Q: What does HSE give for the (100) surface plane of BiGaSr (Pnma) (12.5 Å film)?
A: The calculated Eg is 0.0 eV.

Q: What does CAM-B3LYP give for Sn4HfZr3S12 (Pm)?
A: The calculated Eg is 4.5 eV.